{"formula": "ordered Hg₀.₅Zn₀.₅SnAs₂", "sg": "I4̄", "xc": "the study of doping limits (r2SCAN+rVV10, against HSE06's band edges)", "n-type pinning energy below the CBM [eV]": -0.66, "p-type Fermi-level pinning energy above the valence-band maximum [eV]": 0.12}
{"formula": "Ba₂InSe₄", "sg": "P2₁/c", "xc": "the study of doping limits (r2SCAN+rVV10, against HSE06's band edges)", "n-type pinning energy below the CBM [eV]": 0.38, "p-type Fermi-level pinning energy above the valence-band maximum [eV]": 0.23, "max(n-type doping limit below CBM, p-type doping limit above VBM) [eV]": 0.38}
{"formula": "CdAu₂GeTeSe₃", "sg": "Cm", "xc": "the study of doping limits (r2SCAN+rVV10, against HSE06's band edges)", "n-type pinning energy below the CBM [eV]": 0.65}
{"formula": "K2NiF4-type Ba₂SnO₄", "xc": "the study of doping limits (r2SCAN, against HSE06's band edges)", "n-type pinning energy below the CBM [eV]": 0.04, "p-type Fermi-level pinning energy above the valence-band maximum [eV]": 0.82}
{"formula": "SrGaAlTe₄", "sg": "P4/nbm", "xc": "the study of doping limits (r2SCAN+rVV10, against HSE06's band edges)", "n-type pinning energy below the CBM [eV]": -0.16, "p-type Fermi-level pinning energy above the valence-band maximum [eV]": 0.22}
{"formula": "BiTa₃O₉", "sg": "P2₁/m", "xc": "the study of doping limits (r2SCAN, against HSE06's band edges)", "n-type pinning energy below the CBM [eV]": 1.24, "p-type Fermi-level pinning energy above the valence-band maximum [eV]": 1.73}
{"formula": "RbNb3O6(TeO3)2", "sg": "Pbcm", "xc": "the study of doping limits (r2SCAN, against HSE06's band edges)", "n-type pinning energy below the CBM [eV]": 0.77}
{"formula": "RbPbI3", "sg": "Pnma", "xc": "the study of doping limits (r2SCAN+rVV10, against HSE06's band edges)", "n-type pinning energy below the CBM [eV]": 0.70, "p-type Fermi-level pinning energy above the valence-band maximum [eV]": -0.04}
{"formula": "wurtzite InN", "sg": "P63mc", "xc": "the study of doping limits (r2SCAN, against HSE06's band edges)", "n-type pinning energy below the CBM [eV]": -2.95, "p-type Fermi-level pinning energy above the valence-band maximum [eV]": 0.18, "max(n-type doping limit below CBM, p-type doping limit above VBM) [eV]": 0.18}
{"formula": "BiSbTeSe₂", "sg": "R3m", "xc": "the study of doping limits (r2SCAN+rVV10, against HSE06's band edges)", "n-type pinning energy below the CBM [eV]": 0.09, "p-type Fermi-level pinning energy above the valence-band maximum [eV]": -0.25}
{"formula": "AgZnInSe₃", "sg": "Cm", "xc": "the study of doping limits (r2SCAN, against HSE06's band edges)", "n-type pinning energy below the CBM [eV]": -0.15, "p-type Fermi-level pinning energy above the valence-band maximum [eV]": 0.05, "max(n-type doping limit below CBM, p-type doping limit above VBM) [eV]": 0.05}
{"formula": "Ba4Zr3O10", "sg": "I4/mmm", "xc": "the study of doping limits (r2SCAN, against HSE06's band edges)", "n-type pinning energy below the CBM [eV]": -0.39, "p-type Fermi-level pinning energy above the valence-band maximum [eV]": 0.99}
{"formula": "Ba₂La₂Se₅", "sg": "Cmce", "xc": "the study of doping limits (r2SCAN+rVV10, against HSE06's band edges)", "n-type pinning energy below the CBM [eV]": -0.44, "p-type Fermi-level pinning energy above the valence-band maximum [eV]": 0.69, "max(n-type doping limit below CBM, p-type doping limit above VBM) [eV]": 0.69}
{"formula": "ordered Mg₀.₅Cd₀.₅Te₀.₅S₀.₅", "sg": "R3m", "xc": "the study of doping limits (r2SCAN+rVV10, against HSE06's band edges)", "n-type pinning energy below the CBM [eV]": -0.09, "p-type Fermi-level pinning energy above the valence-band maximum [eV]": -0.63}
{"formula": "K₃BP₂", "sg": "C2/c", "xc": "the study of doping limits (r2SCAN, against HSE06's band edges)", "n-type pinning energy below the CBM [eV]": -0.01, "p-type Fermi-level pinning energy above the valence-band maximum [eV]": -0.06, "doping limit (lesser of n-type and p-type) [eV]": -0.06}
{"formula": "Li₂ZrN₂", "sg": "P3̄m1", "xc": "the study of doping limits (r2SCAN, against HSE06's band edges)", "n-type pinning energy below the CBM [eV]": 0.005}
{"formula": "CsTbZnSe₃", "sg": "Cmcm", "xc": "the study of doping limits (r2SCAN, against HSE06's band edges)", "n-type pinning energy below the CBM [eV]": 0.56, "p-type Fermi-level pinning energy above the valence-band maximum [eV]": -0.20, "max(n-type doping limit below CBM, p-type doping limit above VBM) [eV]": 0.56}
{"formula": "α-GeTe", "sg": "R3m", "xc": "the study of doping limits (r2SCAN+rVV10, against HSE06's band edges)", "n-type pinning energy below the CBM [eV]": 0.66, "p-type Fermi-level pinning energy above the valence-band maximum [eV]": -0.44}
{"formula": "zinc-blende CdTe", "sg": "F4̄3m", "xc": "the study of doping limits (r2SCAN+rVV10, against HSE06's band edges)", "n-type pinning energy below the CBM [eV]": -0.281, "p-type Fermi-level pinning energy above the valence-band maximum [eV]": -0.25}
{"formula": "Ho₂O₂Se", "sg": "P3̄m1", "xc": "the study of doping limits (r2SCAN, against HSE06's band edges)", "n-type pinning energy below the CBM [eV]": -0.56, "p-type Fermi-level pinning energy above the valence-band maximum [eV]": -0.54}
{"formula": "ZnIn₂SnSb₄", "sg": "I4̄2m", "xc": "the study of doping limits (r2SCAN, against HSE06's band edges)", "n-type pinning energy below the CBM [eV]": -0.159, "p-type Fermi-level pinning energy above the valence-band maximum [eV]": -0.11}
{"formula": "SrBe2N2", "sg": "I4/mcm", "xc": "the study of doping limits (r2SCAN, against HSE06's band edges)", "n-type pinning energy below the CBM [eV]": -0.93, "p-type Fermi-level pinning energy above the valence-band maximum [eV]": 0.41, "max(n-type doping limit below CBM, p-type doping limit above VBM) [eV]": 0.41}
{"formula": "Cu₃SbS₃", "sg": "P2₁2₁2₁", "xc": "the study of doping limits (r2SCAN, against HSE06's band edges)", "n-type pinning energy below the CBM [eV]": 0.973, "p-type Fermi-level pinning energy above the valence-band maximum [eV]": 0.20}
{"formula": "ordered Bi₂Te₁.₅Se₁.₅", "sg": "R3m", "xc": "the study of doping limits (r2SCAN+rVV10, against HSE06's band edges)", "n-type pinning energy below the CBM [eV]": -0.32}